DFT results

* Na2Cu2WO6 (space group C2/m): PBEsol magnetic moment 0.00 μB per atom
* ZnLiC₁₂ (space group P6/mmm): PBEsol cell length a 4.285 Å, unit-cell parameter c 10.31 Å, crystal density 2.193 g/cm^3, nearest-neighbor distance averaged over all atoms 1.648 Å